At the DFT (LDA) level, the (112̄0) trigonal AgInSn surface [P3m1] (8.4 Å thick layer) (remark: doubtful) shows a DOS within ~0.2 eV of EF of 0.477 states/eV per atom.